{"compound": "Al1 B1 In6 N2 P6", "space_group": "No. 44", "method": "AM05", "theoretical bandgap [eV]": 0.00}